We ran r²SCAN on TlCr(SeO$_4$)$_2$ (space group P$\bar{3}$) and found that its mean electron mass is 3.40 m_e.
When Na$_2$PtH$_4$ (space group I4/mmm) is calculated with r²SCAN, the hole mass (in the ab plane) is 9.3 m_e and the hole mass (along c) is 1.4 m_e.
We ran r²SCAN on NbFeNi2 (space group I4/mmm) and found that its mean interband ε2 from 800 to 2500 nm is 33.
When TiPd$_6$Sb (space group P4/mmm) is calculated with r²SCAN, the mean Bader basin volume (Ti) is 9.7 Å³, the mean Bader basin volume (Pd) is 16.2 Å³ and the mean Bader basin volume (Sb) is 17.3 Å³.